Calculated properties

crystal & case & theory & remark & result \\
\hline
clean Pt(111) & reaction Ru(tmm)(CO)3 → Ru(tmm)(CO)2* + CO* (Ru(tmm)(CO)3 = tricarbonyl(trimethylenemethane)ruthenium) at a full inhibitor layer of butylphosphonic acid (bound by BuPO3H2 → PC4H10O3* + ½ H2; 4.8 per nm²), less one molecule per cell,, supercell area 1.67 nm², p_gas = 10 Pa & transition-state theory on rev-vdW-DF2//r2SCAN+rVV10 & not checked against measurements; from a constrained structure, not a true saddle; the reference layer relaxed to a lower form; the top may be a constrained point on the way into the layer; with estimated vibrations & log10(net TOF / s⁻¹) at 150 °C, without competing reactions -20.8; log10(net TOF / s⁻¹) at 250 °C, without competing reactions -17.1; log10(net TOF / s⁻¹) at 350 °C, without competing reactions -14.6 \\
OH-terminated amorphous HfO2 (6.7 OH nm⁻²) & reaction HfCl4 → HfCl3* + Cl* at a full inhibitor layer of butyltrihydroxysilane (bound by Si(nBu)(OH)3 + OH* → SiC4H11O3* + H2O; 4.2 per nm²), supercell area 1.19 nm², p_gas = 10 Pa & transition-state theory on r2SCAN+rVV10 & not checked against measurements; a lower path may exist; from a constrained structure, not a true saddle; one patch of a glass that a learned potential made; the product can fall back, so it assumes a further step that takes 1 s; the reference layer relaxed to a lower form; the top is only an upper limit; the top may be a constrained point on the way into the layer; with estimated vibrations & log10(net TOF / s⁻¹) at 150 °C, without competing reactions -12.7; log10(net TOF / s⁻¹) at 250 °C, without competing reactions -12.9; log10(net TOF / s⁻¹) at 350 °C, without competing reactions -12.9 \\
clean Cu(111) & reaction [C2H5S]* + HfCl4 → Cl* + [C2H5S]HfCl3 at a full inhibitor layer of diethyl disulfide (bound by Et2S2 → 2 C2H5S*; 2.7 per nm²), supercell area 1.48 nm², p_gas = 10 Pa & transition-state theory on optB88-vdW//r2SCAN+rVV10 & not checked against measurements; from a constrained structure, not a true saddle; the products lie above the transition state; the separated products may be too high; the top may be a constrained point on the way into the layer; with estimated vibrations & log10(net TOF / s⁻¹) at 150 °C, without competing reactions -2.8; log10(net TOF / s⁻¹) at 250 °C, without competing reactions -1.1; log10(net TOF / s⁻¹) at 350 °C, without competing reactions 0.0 \\
chlorine-functionalized SiO2(101) in the α-cristobalite phase with 4.9 Cl per nm² & reaction RuO4 → RuO4 (which only trades O with the surface, and is left with no bond to it), supercell area 1.63 nm², p_gas = 10 Pa & transition-state theory on HSE06-D3(BJ)//r2SCAN+rVV10 & r2SCAN+rVV10 missed its lab check on sticking probabilities; a product has no bond to the surface, and might desorb; its electronic state is in doubt; other bonds change too; with estimated vibrations & log10(net TOF / s⁻¹) at 150 °C, without competing reactions -30.2; log10(net TOF / s⁻¹) at 250 °C, without competing reactions -24.4; log10(net TOF / s⁻¹) at 350 °C, without competing reactions -20.4; log10(net TOF / s⁻¹) at 450 °C, without competing reactions -17.5 \\
W(110), with half a layer of O in threefold hollows (2×1) & reaction Ru(tmm)(CO)3 → Ru(tmm)(CO)2* + CO* (Ru(tmm)(CO)3 = tricarbonyl(trimethylenemethane)ruthenium), 1.13 nm² cell, gas at 10 Pa & transition-state theory on r2SCAN+rVV10 & this method missed its lab check on sticking probabilities; a bond of the adsorbed molecule is much longer than in the gas; a lower path may exist; a lower, reacted state exists; the product can fall back, so it assumes a further step that takes 1 s; the saddle may be that of another motion & log10(net TOF / s⁻¹) at 150 °C, without competing reactions 1.4; log10(net TOF / s⁻¹) at 250 °C, without competing reactions -1.8; log10(net TOF / s⁻¹) at 350 °C, without competing reactions -4.0; log10(net TOF / s⁻¹) at 450 °C, without competing reactions -5.5 \\
pristine TiN(100) & reaction MoO2Cl2 → MoO2Cl* + Cl* at a full inhibitor layer of isopropanol (bound by iPrOH → C3H7O* + ½ H2; 5.0 per nm²), supercell area 1.78 nm², p_gas = 10 Pa & transition-state theory on rev-vdW-DF2//r2SCAN+rVV10 & not checked against measurements; from a constrained structure, not a true saddle; its electronic state is in doubt; the adsorbed precursor is ionized, so this holds only at about one per cell; the product can fall back, so it assumes a further step that takes 1 s; the top may be a constrained point on the way into the layer; with estimated vibrations & log10(net TOF / s⁻¹) at 250 °C, without competing reactions -12.7; log10(net TOF / s⁻¹) at 400 °C, without competing reactions -13.0; log10(net TOF / s⁻¹) at 550 °C, without competing reactions -13.2 \\
amorphous Si3N4, surface groups: 4.3 NH2/nm² + 4.3 NH/nm² & reaction N-H* + CCTBA → N-Co2(CO)6(C6H10·H)* (with further changes of bonds; CCTBA = dicobalt hexacarbonyl tert-butylacetylene), supercell area 1.16 nm², p_gas = 10 Pa & transition-state theory on ωB97M-V//r2SCAN+rVV10 & r2SCAN+rVV10 missed its lab check on sticking probabilities; a higher saddle may lie on the way; a lower path may exist; a lower, reacted state exists; its edge-sharing tetrahedra may be unusually reactive; its electronic state is in doubt; one patch of a glass that a learned potential made; other bonds change too; the product can fall back, so it assumes a further step that takes 1 s; the slab has a lower form; with estimated vibrations & log10(net TOF / s⁻¹) at 150 °C, without competing reactions -15.6; log10(net TOF / s⁻¹) at 250 °C, without competing reactions -12.9; log10(net TOF / s⁻¹) at 350 °C, without competing reactions -12.6; log10(net TOF / s⁻¹) at 450 °C, without competing reactions -12.7 \\
clean Ru(0001) & reaction [C11H26NSi]* + HfCp(NMe2)3 → NMe2* + [C11H26NSi]Hf(C5H5)(NMe2)2* (HfCp(NMe2)3 = (cyclopentadienyl)tris(dimethylamido)hafnium) at a full inhibitor layer of (dimethylamino)dimethyl(octyl)silane (bound by SiMe2(nOct)(NMe2) → SiC12H28N* + ½ H2; 1.9 per nm²), less one molecule per cell,, supercell area 1.57 nm², p_gas = 10 Pa & transition-state theory on r2SCAN+rVV10 & not checked against measurements; from a constrained structure, not a true saddle; the final products' energy is unknown; the reference layer relaxed to a lower form; with estimated vibrations & log10(net TOF / s⁻¹) at 150 °C, without competing reactions -29.9; log10(net TOF / s⁻¹) at 250 °C, without competing reactions -24.8; log10(net TOF / s⁻¹) at 350 °C, without competing reactions -21.9 \\
clean Mo(110) & reaction [C4H9S]* + ZnEt2 → Et* + [C4H9S]ZnEt (ZnEt2 = diethylzinc) at a full inhibitor layer of butanethiol (bound by BuSH → C4H9S* + ½ H2; 5.9 per nm²), supercell area 1.54 nm², p_gas = 10 Pa & transition-state theory on rev-vdW-DF2//r2SCAN+rVV10 & not checked against measurements; from a constrained structure, not a true saddle; the products lie above the transition state; the top may be a constrained point on the way into the layer; with estimated vibrations & log10(net TOF / s⁻¹) at 150 °C, without competing reactions -27.5; log10(net TOF / s⁻¹) at 250 °C, without competing reactions -21.8; log10(net TOF / s⁻¹) at 350 °C, without competing reactions -18.2 \\
amorphous-like RuO2 layer on Ru(0001) with 3.8 surface OH per nm² (modelling Ru's native oxide) & reaction MoCl5 → MoCl4* + Cl* at a full inhibitor layer of aniline (bound by aniline + OH* → C6H6N* + H2O; 3.8 per nm²), less one molecule per cell,, supercell area 1.57 nm², p_gas = 10 Pa & transition-state theory on rev-vdW-DF2//r2SCAN+rVV10 & not checked against measurements; from a constrained structure, not a true saddle; its electronic state is in doubt; one patch of a glass that a learned potential made; the product can fall back, so it assumes a further step that takes 1 s; with estimated vibrations & log10(net TOF / s⁻¹) at 250 °C, without competing reactions 4.1; log10(net TOF / s⁻¹) at 400 °C, without competing reactions 3.5; log10(net TOF / s⁻¹) at 550 °C, without competing reactions 0.3 \\
native oxide of Co metal (wurtzite CoO(0001) model, 5.7 bridging OH groups per nm²) & reaction O-H* + Ru(tmm)(CO)3 → O-Ru(CO)3(tmm·H)* (Ru(tmm)(CO)3 = tricarbonyl(trimethylenemethane)ruthenium) at a full inhibitor layer of aniline (bound by aniline + OH* → C6H6N* + H2O; 3.6 per nm²), supercell area 1.40 nm², p_gas = 10 Pa & transition-state theory on HSE06-D3(BJ)//r2SCAN+rVV10 & not checked against measurements; an upper limit; from a constrained structure, not a true saddle; the final products' energy is unknown; the true top may be higher; with estimated vibrations & log10(net TOF / s⁻¹) at 150 °C, without competing reactions -31.3; log10(net TOF / s⁻¹) at 250 °C, without competing reactions -25.4; log10(net TOF / s⁻¹) at 350 °C, without competing reactions -21.5 \\
hydroxylated wurtzite ZnO(0001) (5.6 bridging OH/nm²) & reaction Ru(EtCp)2 → Ru(EtCp)* + EtCp* (Ru(EtCp)2 = bis(ethylcyclopentadienyl)ruthenium) at a full inhibitor layer of (dimethylamino)trimethylsilane (bound by SiMe3(NMe2) + H* → SiC3H9* + C2H7N; 2.8 per nm²), supercell area 1.44 nm², p_gas = 10 Pa & transition-state theory on r2SCAN+rVV10 & not checked against measurements; from a constrained structure, not a true saddle; other bonds change too; the final products' energy is unknown; the polar slab has an unscreened field; with estimated vibrations & log10(net TOF / s⁻¹) at 150 °C, without competing reactions -62.2; log10(net TOF / s⁻¹) at 250 °C, without competing reactions -50.5; log10(net TOF / s⁻¹) at 350 °C, without competing reactions -42.5 \\
amorphous MoO3 surface bearing 4.1 OH groups per square nanometer, a model of the native oxide on Mo metal & reaction O-H* + HfCl4 → O-HfCl3* + HCl at a full inhibitor layer of bis(dimethylamino)dimethylsilane (bound by SiMe2(NMe2)2 + H* → SiC4H12N* + C2H7N; 2.0 per nm²), less one molecule per cell,, supercell area 1.46 nm², p_gas = 10 Pa & transition-state theory on HSE06-D3(BJ)//r2SCAN+rVV10 & not checked against measurements; an unconfirmed saddle; one patch of a glass that a learned potential made; with estimated vibrations & log10(net TOF / s⁻¹) at 150 °C, without competing reactions 4.1; log10(net TOF / s⁻¹) at 250 °C, without competing reactions 4.0; log10(net TOF / s⁻¹) at 350 °C, without competing reactions 3.7 \\
dimerized Si(100)-(2×1) surface saturated with one Cl atom per dimer atom & reaction RuO4 → RuO3* + O* (opening one of the surface's Si-Si bonds, with one of its O inserted into a bond of the surface), supercell area 1.18 nm², p_gas = 10 Pa & transition-state theory on rev-vdW-DF2//r2SCAN+rVV10 & this method missed its lab check on sticking probabilities; a higher saddle may lie on the way; a lower, reacted state exists; a structure isn't fully relaxed; other bonds change too; the product isn't quite the equation's & log10(net TOF / s⁻¹) at 150 °C, without competing reactions 4.3; log10(net TOF / s⁻¹) at 250 °C, without competing reactions 4.3; log10(net TOF / s⁻¹) at 350 °C, without competing reactions 4.2; log10(net TOF / s⁻¹) at 450 °C, without competing reactions 4.2 \\
OH-terminated amorphous Al2O3 (7.2 OH nm⁻²) & reaction MoCl5 → MoCl4* + Cl* at a full inhibitor layer of octylphosphonic acid (bound by OctPO3H2 → OctPO3H2*; 4.5 per nm²), less one molecule per cell,, supercell area 1.11 nm², p_gas = 10 Pa & transition-state theory on rev-vdW-DF2//r2SCAN+rVV10 & not checked against measurements; a product has no bond to the surface, and might desorb; a surface atom is drawn up, over an unknown barrier; an unconfirmed saddle; one patch of a glass that a learned potential made; the reference layer relaxed to a lower form; the slab has a lower form; with estimated vibrations & log10(net TOF / s⁻¹) at 250 °C, without competing reactions -13.6; log10(net TOF / s⁻¹) at 400 °C, without competing reactions -11.1; log10(net TOF / s⁻¹) at 550 °C, without competing reactions -9.7 \\
a-TiO2 (4.1 OH/nm²) bearing O-MoO2Br* from O-H* + MoO2Br2 → O-MoO2Br* + HBr & reaction MoO2Br* + H2 → MoHO2* + HBr, supercell area 1.46 nm², p_gas = 10 Pa & transition-state theory on HSE06-D3(BJ)//r2SCAN+rVV10 & not checked against measurements; one patch of a glass that a learned potential made; the precursor's own reaction is doubtful & log10(net TOF / s⁻¹) at 150 °C, without competing reactions -12.1; log10(net TOF / s⁻¹) at 250 °C, without competing reactions -9.3; log10(net TOF / s⁻¹) at 350 °C, without competing reactions -7.5; log10(net TOF / s⁻¹) at 450 °C, without competing reactions -6.1 \\